{"formula": "VTiTa4N6", "sg": "P-6", "xc": "MACE-MPA-0 (machine-learned potential)", "lowest optical-branch frequency at the BZ center (negative for an imaginary mode) [cm-1]": 72.44}
{"formula": "Ge5Si3", "sg": "R3m", "case": "+2.4% uniaxial strain along [11-20]", "xc": "r2SCAN meta-GGA", "lowest optical-branch frequency at the BZ center (negative for an imaginary mode) [cm-1]": 61.80}
{"formula": "Mo4C2SiGe", "sg": "P-6m2", "xc": "DFT (PBEsol)", "lowest optical-branch frequency at the BZ center (negative for an imaginary mode) [cm-1]": 78.45}
{"formula": "GaPt2Zr2Sb", "sg": "I-42d", "case": "pressurized to 2 GPa", "xc": "DFT (PBEsol)", "lowest optical-branch frequency at the BZ center (negative for an imaginary mode) [cm-1]": 99.24}
{"formula": "Ni2LaBaAs2", "sg": "P-3m1", "xc": "SevenNet-l3i5 (machine-learned potential)", "lowest optical-branch frequency at the BZ center (negative for an imaginary mode) [cm-1]": 64.84}
{"formula": "NiRuW2", "sg": "Pmm2", "case": "+2% strain along [001], no Poisson relaxation", "xc": "HSE06 hybrid DFT", "lowest optical-branch frequency at the BZ center (negative for an imaginary mode) [cm-1]": 42.47}
{"formula": "AlB2-type MgB2", "sg": "P6/mmm", "case": "shear strain of +3% between the [1-100] and [11-20] directions", "xc": "WC", "lowest optical-branch frequency at the BZ center (negative for an imaginary mode) [cm-1]": 339.3}
{"formula": "Ag2HgCl2Br2", "sg": "C2", "xc": "r2SCAN meta-GGA", "lowest optical-branch frequency at the BZ center (negative for an imaginary mode) [cm-1]": 14.48, "average high-frequency dielectric constant": 3.892, "static refractive index n(0) averaged over directions": 1.973}
{"formula": "HgCdSTe", "sg": "Pmm2", "case": "(001)-plane biaxial strain: -0.8%", "xc": "DFT (PBEsol)", "lowest optical-branch frequency at the BZ center (negative for an imaginary mode) [cm-1]": 12.12}
{"formula": "BaCaZn2Pb2", "sg": "P-3m1", "xc": "r2SCAN meta-GGA", "lowest optical-branch frequency at the BZ center (negative for an imaginary mode) [cm-1]": 37.05}
{"formula": "Zn2BeHgS2Se2", "sg": "P2", "xc": "DFT (PBEsol)", "lowest optical-branch frequency at the BZ center (negative for an imaginary mode) [cm-1]": 46.87}
{"formula": "AlGa2InSb4", "sg": "I-4", "case": "under uniaxial strain of +3% in the [110] direction", "xc": "r2SCAN meta-GGA", "lowest optical-branch frequency at the BZ center (negative for an imaginary mode) [cm-1]": 56.22}
{"formula": "Zn3AgIr2", "sg": "Cmmm", "xc": "DFT (PBEsol)", "lowest optical-branch frequency at the BZ center (negative for an imaginary mode) [cm-1]": 52.70}
{"formula": "VSiSb", "sg": "P4/nmm", "xc": "PET-MAD-S 1.6 (machine-learned potential)", "lowest optical-branch frequency at the BZ center (negative for an imaginary mode) [cm-1]": 127.3}
{"formula": "CuCd2GaTe4", "sg": "I-42m", "xc": "r2SCAN meta-GGA", "lowest optical-branch frequency at the BZ center (negative for an imaginary mode) [cm-1]": 44.99}
{"formula": "Sr3Na3AsSb2", "sg": "P-62m", "xc": "HSE06 hybrid DFT", "lowest optical-branch frequency at the BZ center (negative for an imaginary mode) [cm-1]": 84.02}
{"formula": "Zn5HgSe6", "sg": "P3m1", "xc": "r2SCAN meta-GGA", "lowest optical-branch frequency at the BZ center (negative for an imaginary mode) [cm-1]": 20.57, "lattice thermal conductivity at 300 K, averaged over x, y and z [W/mK]": 2.474, "300 K lattice thermal conductivity (LTC) transverse to the c axis [W/mK]": 3.373, "Tr(κ_L)/3 at 300 K with zero isotopic mass variance [W/mK]": 2.586}
{"formula": "Ag2Te", "sg": "P63/mmc", "xc": "r2SCAN meta-GGA", "lowest optical-branch frequency at the BZ center (negative for an imaginary mode) [cm-1]": 13.28}
{"formula": "GaMg2Ge", "sg": "Amm2", "xc": "PET-MAD-S 1.6 (machine-learned potential)", "lowest optical-branch frequency at the BZ center (negative for an imaginary mode) [cm-1]": 105.8}
{"formula": "CdZn3SSe2Te", "sg": "P1", "case": "under uniaxial strain of -0.8% in the [001] direction", "xc": "r2SCAN meta-GGA", "lowest optical-branch frequency at the BZ center (negative for an imaginary mode) [cm-1]": 59.45, "average high-frequency dielectric constant": 6.617, "static refractive index n(0) averaged over directions": 2.572}
{"formula": "Sn4CdS3Se2", "sg": "I4mm", "case": "on the lattice of Pb4CdS3Se2", "xc": "SevenNet-0 (machine-learned potential)", "lowest optical-branch frequency at the BZ center (negative for an imaginary mode) [cm-1]": -114.7}
{"formula": "Mg3CdS2Te2", "sg": "Pm", "xc": "r2SCAN meta-GGA", "lowest optical-branch frequency at the BZ center (negative for an imaginary mode) [cm-1]": 43.63, "average high-frequency dielectric constant": 4.901, "static refractive index n(0) averaged over directions": 2.214}
{"formula": "Ga2MgSiSb4", "sg": "I-42m", "xc": "PET-OMat-S+D3(BJ) (machine-learned potential)", "lowest optical-branch frequency at the BZ center (negative for an imaginary mode) [cm-1]": 50.47}
{"formula": "FeB", "sg": "Cmcm", "case": "+2.4% biaxial strain parallel to (001), zero out-of-plane strain", "xc": "DFT (PBEsol)", "lowest optical-branch frequency at the BZ center (negative for an imaginary mode) [cm-1]": 216.2}
{"formula": "SbBr3", "sg": "P-1", "case": "pressurized to 4 GPa", "xc": "PBEsol+D3(BJ)", "lowest optical-branch frequency at the BZ center (negative for an imaginary mode) [cm-1]": 17.43}
{"formula": "WVHf2", "sg": "Fm-3m", "xc": "DFT (PBEsol)", "lowest optical-branch frequency at the BZ center (negative for an imaginary mode) [cm-1]": 100.9}
{"formula": "CuNiMg2", "sg": "Fm-3m", "xc": "EAM (force field)", "lowest optical-branch frequency at the BZ center (negative for an imaginary mode) [cm-1]": 140.8}
{"formula": "Ag4Rh", "sg": "I4/m", "case": "+2.4% strain along [001], no Poisson relaxation", "xc": "r2SCAN meta-GGA", "lowest optical-branch frequency at the BZ center (negative for an imaginary mode) [cm-1]": 100.2}
{"formula": "TiMn2CdO6", "sg": "R3", "xc": "DFT (PBEsol)", "lowest optical-branch frequency at the BZ center (negative for an imaginary mode) [cm-1]": 115.4}
{"formula": "Ag4CaSrS4", "sg": "C2/m", "xc": "r2SCAN meta-GGA", "lowest optical-branch frequency at the BZ center (negative for an imaginary mode) [cm-1]": 40.45}
{"formula": "ordered InP0.5As0.5", "sg": "R3m", "case": "+3% biaxial strain parallel to (0001), zero out-of-plane strain", "xc": "GFN1-xTB (tight binding)", "lowest optical-branch frequency at the BZ center (negative for an imaginary mode) [cm-1]": 26.38}
{"formula": "Pd3Na2O4", "sg": "Immm", "case": "under uniaxial strain of +2% in the [001] direction", "xc": "MACE-MPA-0 (machine-learned potential)", "lowest optical-branch frequency at the BZ center (negative for an imaginary mode) [cm-1]": 75.34}